Calculated properties

amorphous SiO2 with 4.1 F per nm², MoCl5 adsorbed, 1.45 nm² cell; r2SCAN+rVV10 (remark: one patch of a glass that a learned potential made; the slab has a lower form); closest approach of the molecule's Cl to any surface Si atom 3.63 Å; Bader charge of the adsorbate 0.04 e
hydroxylated α-Al2O3(0001) surface with 15.3 bridging OH groups per nm², band of the bend of OH bonded to two Al (the 3rd highest in wavenumber of 4 such; 2 modes per cell) at the reacting site after the step O-H* + Hf(MeCp)2Me(OMe) → O-Hf(MeCp)2(OMe)* + CH4, 1.4 nm² cell; r2SCAN+rVV10 (remark: such values missed their lab check in r2SCAN+rVV10; the product may have lower forms; less sure, as it couples to atoms that were held); lower end of the band's harmonic frequency range 678 cm⁻¹; harmonic wavenumber of the highest mode in the band 690 cm⁻¹
iPr-dad adsorbed on Al/Ni-terminated NiAl(110), iPr-dad: 1,4-diisopropyl-1,4-diazabutadiene; rev-vdW-DF2; change in zero-point vibrational energy (ZPVE) upon adsorption 0.03 eV; net Bader charge of the adsorbate -1.28 e; Δφ on adsorption at 1.64 nm² per adsorbate -0.75 eV; highest harmonic wavenumber of the adsorbate 3014 cm⁻¹
Mg–Zr pair (neutral atoms, isolated), lowest electronic state found, relative to the separate atoms; scalar-relativistic PBE0 (remark: not checked against measurements); interatomic potential at 0.2 Å 9048.4 eV; interatomic potential at 0.25 Å 5607.6 eV; interatomic potential at 0.3 Å 3651.8 eV; interatomic potential at 0.35 Å 2499.0 eV; interatomic potential at 0.4 Å 1787.7 eV; interatomic potential at 0.45 Å 1320.8 eV
diamond-cubic Ge in Fd-3m, vacancy of Ge next to interstitial F, net spin 0 μB at charge +1 and 1 μB at charge 0; hybrid DFT (HSE06); mass-weighted lattice relaxation ΔQ between the +1 and 0 charge states 4.27 amu^½ Å; max. atomic displacement, +1/0 0.42 Å
polar orthorhombic (Pca21) Hf0.5Zr0.5O2 with Si on 3.12% of the cation sites, stress-free, one quasi-random Zr16Hf15SiO64 cell, single domain, axis 1 the long one and 3 along the polarization as counted from fluorite; r2SCAN+rVV10 (remark: not checked against measurements); stiffness matrix element C11 389 GPa; stiffness matrix element C22 389 GPa; stiffness matrix element C33 375 GPa; stiffness matrix element C23 132 GPa; stiffness matrix element C13 115 GPa; stiffness matrix element C12 151 GPa
amorphous InGaZnO4 (cooled at 270 K/ps), Ga atom (bonded to 4 O; 3.69 Å from the defect) at an O vacancy holding one H (charge +1; as H on metal; the missing O was bonded to 2 In and 1 Ga; nearest metals Ga at 1.9 Å, In at 2.1 Å, In at 2.5 Å, Ga at 3.5 Å and In at 3.5 Å); DFT (r2SCAN) (remark: not checked against measurements; a learned potential made the glass; without the cell's charged background, about 0.2 eV higher per unit of positive charge; with the core hole its sign may differ); initial-state Ga 1s core-level shift (CLS) from the mean Ga binding energy in the defect-free film 0.62 eV; initial-state ΔBE(Ga 1s) vs. the same atom without the defect 0.02 eV
Zr(MeCp)2 adsorbed on Si-terminated ZrSi2(021) (axes c < a < b); rev-vdW-DF2; closest Zr(ads)–Si(surf) contact 2.73 Å; shortest Zr(adsorbate)–Zr(surface) bond length 3.53 Å; max. Zr-C bond length (adsorbate) 2.57 Å; longest C–C bond in the adsorbed species 1.50 Å
ordered Hf0.5Zr0.5O2 in Pc, monoclinic, Y at the Hf position (YHf), net spin 2 μB at charge +1 and 1 μB at charge 0, in a metastable form at charge 0; DFT (r2SCAN) (remark: the same atoms are lower as another defect; one charge would lose its carrier to a band); mass-weighted lattice relaxation ΔQ between the +1 and 0 charge states 2.54 amu^½ Å; max. atomic displacement, +1/0 0.13 Å
gas-phase reaction AlF3(AsH3) → AlF3 + AsH3; CCSD(T)//PBE0-D3(BJ); bond strength as the dissociation enthalpy at T = 298 K 63.4 kJ mol⁻¹
a-Al2O3 between two TiN(001) contacts, Al atom (bonded to 4 O at 1.79 to 1.82 Å; 2.7 Å into the amorphous Al2O3 from the electrode's outer plane) in a stack; LAK ΔSCF on r2SCAN geometries (remark: atoms' shifts narrowly missed their lab check; one small model of the interface; the stack has a lower, rebuilt form; the shift's zero is unsure by a few tenths of an eV; the frozen core made Al's shifts 12% off in test molecules); Al 2p CLS vs. mean BE in a-Al2O3 at 3–5.5 Å from the metal -0.03 eV
missing O atom near the interface of amorphous HfO2 with amorphous InGaZn4O7, 1.0 Å into the amorphous HfO2 from interface 1, total charge 0, reaction: the O vacancy + H2 → 2 H on its cations; r2SCAN+rVV10 (remark: one path at one site in one model; not checked against measurements); ΔE‡ (forward) 0.07 eV; activation energy for the reverse reaction, Ea,r 1.54 eV; reaction energy ΔEr (EFS − EIS) -1.47 eV
amorphous HfO2 with 6.7 OH per 100 Å² of surface, reaction O-H* + Hf(OtBu)4 → O-Hf(OtBu)3* + tBuOH (Hf(OtBu)4 = tetrakis(tert-butoxo)hafnium) at a full inhibitor layer of acetylacetone (enol) (bound by Hacac + OH* → C5H7O2* + H2O; 3.3 per nm²), less one molecule per cell,, 1.19 nm² cell; ωB97M-V//r2SCAN+rVV10 (remark: not checked against measurements; a surface atom is drawn up, over an unknown barrier; an unconfirmed saddle; crowded by its periodic images; one patch of a glass that a learned potential made); activation barrier from the adsorbed state 2.05 eV
F_O defect in a-Ga-Zn-O (Ga/Zn = 1/2), at an O site originally bonded to Zn at 1.95 Å, Zn at 1.97 Å, Zn at 2.00 Å, Zn at 2.02 Å; DD-PBE0 (remark: a learned potential made the glass; not checked against measurements; one site in one model); ΔE for filling V_O with ½F2 (q = 0 → +1, EF = E_CBM, negative if favorable) -4.08 eV; ΔE for filling V_O with ½F2 (q = +2 → +1, EF = E_CBM, negative if favorable) -5.53 eV
C in Fd-3m, cubic, K interstitial (K_i); hybrid DFT (HSE06) (remark: the carriers may be the host's own; a lower state may be missing; a further charge may be stable; this method missed its lab check); highest stable charge state 1 e; lowest stable net charge 0.00 e
hydrolysis of the Si–O bond of SiF3-OH in aqueous solution, 3 further explicit waters, in pure water, associative path; DLPNO-CCSD(T)/CBS//B3LYP-D4 plus ωB97M-V/SMD solvation (remark: this method missed its lab check); ΔG(separated reactants → reactant complex) at 25 °C 14.3 kJ mol⁻¹; ΔG‡(TS1) vs. separated reactants (Si–O formation, 25 °C) 16.7 kJ mol⁻¹; Gibbs free energy at 25 °C of adduct intermediate Int1 referenced to the infinitely separated reactants 14.6 kJ mol⁻¹; G(INT2, adduct) − G(separated reactants) at 25 °C 20.2 kJ mol⁻¹; Gibbs free energy change at 25 °C from the isolated reactants to the third transition state (transfer of hydrogen) 20.0 kJ mol⁻¹; relative Gibbs energy of intermediate 3 (adduct, 25 °C, separated reactants = 0) 17.0 kJ mol⁻¹
AlI3⁻ production from (AlI3)2(g) by electron attachment with loss of neutral AlI3; PBE0-D3(BJ)//ωB97X-D3(BJ) (remark: not checked against measurements); reaction threshold energy from thermochemistry at 0 K -0.61 eV
clean (110) facet of W, reaction [S]* + Ta(NMe2)5 → NMe2* + [S]Ta(NMe2)4 (Ta(NMe2)5 = pentakis(dimethylamido)tantalum) at a full inhibitor layer of butanethiol (bound by BuSH → C4H9* + S* + ½ H2; 2.7 per nm²), 1.48 nm² cell; optB88-vdW//r2SCAN+rVV10 (remark: not checked against measurements); energy of the transition state with respect to the separated reactants 1.30 eV; activation barrier from the adsorbed state 2.46 eV; reaction energy from the separated reactants to the separated products 2.99 eV
the gas-phase reaction [Ga(NH2)]2 → 2 Ga(NH2); a collision-limit estimate on PBE0-D3(BJ) (remark: not checked against measurements); log10 k∞ (s⁻¹), upper bound, 200 °C 8.5; log10 k∞ (s⁻¹), upper bound, 300 °C 10.1; log10 k∞ (s⁻¹), upper bound, 400 °C 11.2
diamond cubic Si in Fd-3m, N on Si's site, charge -1, N relaxed off the site; hybrid DFT (HSE06) (remark: from a small supercell, whose images affect the defect strongly); on-site spring constant k_min of nitrogen in the most compliant direction 5.1 eV/Å²; on-site IFC of N (intermediate axis) 21.2 eV/Å²; on-site IFC of N (stiffest axis) 21.2 eV/Å²
gas-phase dissociative ionization e⁻ + Ta(NtBu)(NEtMe) → Ta(NEtMe) + NtBu⁺ (rearranged) + 2 e⁻; PBE0-D3(BJ)//ωB97X-D3(BJ) (remark: not checked against measurements); reaction threshold energy from thermochemistry at 0 K 11.75 eV
amorphous TiO2 with 4.1 OH per 100 Å² of surface, reaction [C5H7O2]* + MoCl5 → Cl* + [C5H7O2]MoCl4* at a full inhibitor layer of acetylacetone (enol) (bound by Hacac + OH* → C5H7O2* + H2O; 2.0 per nm²), 1.46 nm² cell, gas at 10 Pa; transition-state theory on optB88-vdW//r2SCAN+rVV10 (remark: not checked against measurements; from a constrained structure, not a true saddle; in the adsorbed product the ligand only bridges to the surface; one patch of a glass that a learned potential made; the constraint may raise the top; the product can fall back, so it assumes a further step that takes 1 s; with estimated vibrations); log10 of the net turnover frequency in s⁻¹ at 250 °C, neglecting competing reactions -3.4; log10 of the net turnover frequency in s⁻¹ at 400 °C, neglecting competing reactions -5.8; log10 of the net turnover frequency in s⁻¹ at 550 °C, neglecting competing reactions -7.3
gaseous LaMe2, name: dimethyllanthanum; ωB97X-D3(BJ); La–C interatomic distance (central atom to ligand) 2.485 Å; C-La-C bond angle 109 °
O at the Σ9 (221)[1-10] symmetric tilt grain boundary in fcc Cu, interstitial, 2.61 solute atoms per nm²; DFT (r2SCAN); min. O-Cu interatomic distance, d_min 2.03 Å; QTAIM (Bader) atomic charge of the O solute -1.11 e; normal expansion relative to the clean grain boundary 0.13 Å
HfSi in Pnma, orthorhombic, C at the Si position (CSi); RPBE (remark: not checked against measurements); ΔEf relative to the most stable C site (Hf-rich limit set by E_f = 0 for a native defect) 0.00 eV; ΔEf relative to the most stable C site (Si-rich limit set by E_f = 0 for a native defect) 1.57 eV; formation energy above that of the most favorable C site, for chemical potentials at the middle of their allowed range 0.00 eV
rhombohedral GeTe, Cu interstitial (Cu_i), with the pure elements as reservoirs; hybrid DFT (HSE06) (remark: a lower state may be missing; not checked against measurements); E_form (EF at midgap) 0.95 eV; defect charge state q (EF at midgap) 1 e; formation energy at the VBM for charge state +1 0.59 eV
the reaction cyclo[C(C(C)(CH3))CHCHC(CH2)CHCH]* → cyclo[C(C(C)(CH3))CHCC(CH2)CHCH]* + H* on Ru(0001); harmonic transition-state theory on optB88-vdW//rev-vdW-DF2 (remark: the same calculation in rev-vdW-DF2 missed its lab check on barriers); log10(k1/s⁻¹), forward step, T = 200 °C 4.2; log10(k1/s⁻¹), forward step, T = 300 °C 5.8; log10(k1/s⁻¹), forward step, T = 400 °C 6.9; log10 kb (s⁻¹ per site, unit coverages) at 300 °C 8.2
aqueous oxidation of the Si-Ge bond of Si(GeH3)(OH)2-GeH3 (a cluster model of SiGe) by peracetic acid with HF, 3 further explicit waters, etchant at 1 mol/L, its parts already together, multistep oxidation; ωB97M-V/SMD//B3LYP-D4 (remark: this method missed its lab check); ΔG(separated reactants → reactant complex) at 25 °C 12.1 kJ mol⁻¹; relative Gibbs energy of TS1 (Si-O bond forming and H transfer, 25 °C, separated reactants taken as zero) 67.2 kJ mol⁻¹; Gibbs free energy of the intermediate (adduct) relative to the separated reactants at 25 °C 55.6 kJ mol⁻¹; Gibbs free energy change from the free reactants to the second transition state (Ge–O bond forms as the Si–Ge and O–O bonds break) at 25 °C 81.5 kJ mol⁻¹; Gibbs free energy of the product complex relative to the separated reactants at 25 °C -476.1 kJ mol⁻¹
reaction AlH(CH3)2F* + TiF3* → Al(CH3)2F* + TiHF3* on the Al-terminated Al3Ti(110) surface; harmonic transition-state theory on r2SCAN+rVV10//rev-vdW-DF2 (remark: the same calculation in rev-vdW-DF2 missed its lab check on barriers); log10 kb (s⁻¹ per site, unit coverages) at 300 °C 5.1
In-site-doped In2O3 (Ia-3) with [Ti]/([Ti] + [In]) = 3.12% (9.5×10²⁰ cm⁻³), periodic array of neutral dopants, site beside 6 O, at the undoped r2SCAN lattice, a competing form, moved to the site beside 6 O, site symmetry -3; DFT (r2SCAN) (remark: not checked against measurements); energy relative to the preferred form with site symmetry 2 0.15 eV; mean Ti nearest-neighbour bond length 2.008 Å; Ti off-centering distance 0.00 Å
monoclinic ZrO2, Cl at the O position (ClO), charge 0, spin 1/2, on the O site with 3 Zr at a mean 2.09 Å, about C1 symmetry, nucleus: Zr with 7 O at 2.06 to 2.30 Å, 5.58 Å from the atom with the most spin; PBEsol on HSE06 geometries (remark: not checked against measurements); quadrupole interaction constant eQV_zz/h for zirconium-91 -25.1 MHz
La-doped 180° (010) domain wall (La on the Hf site) in the polar orthorhombic Pca2_1 phase of HfO2, with the tetragonal pattern reversed and the polar layers in register, which is locally Pbca, charge -1, defect at (0, 0, 0) of the non-polar parent's cell, one defect per 106 Å² of wall; LDA on r2SCAN+rVV10 geometries (remark: not checked against measurements; uncorrected for its images' field, which can attract the wall); defect binding energy at the domain wall, where positive values favor binding 0.077 eV; unsigned energy difference of the defect between the two domains 0.000 eV